compound	system	method	remark	result
bare GaP(110)	etch step *PH2 + *PH → *P + PH3(g) (PH3 forming from PH2 and a neighbouring PH; once the site has reacted with 3 HBr), 1.25 nm² cell	r²SCAN+rVV10	charges from the smooth valence density	Bader charge of the reacting H atom at the transition state 0.07 e
4H-SiC(0001) passivated by one OH per top Si atom	reaction O-H* + AlMe3 → O-AlMe2* + CH4 (first ligand exchange), lateral cell size 0.98 nm²	r²SCAN+rVV10	on the hexagonally stacked one of this polytype's two terraces; charges from the smooth valence density	Bader charge on the reacting H atom in the transition state 0.43 e; Bader charge on the reacting Al atom in the transition state 2.34 e; Bader charge on the reacting C atom in the transition state -0.56 e
TiN(111) with a full monolayer of NH in the next-layer N positions	reaction N-H* + Zr(NMe2)4 → N-Zr(NMe2)3* + HNMe2 (first ligand exchange), lateral cell area of 0.93 nm²	r²SCAN+rVV10	crowded by its periodic images	Bader charge of the reacting H atom at the transition state 0.47 e; Bader charge of the reacting Zr atom at the transition state 2.43 e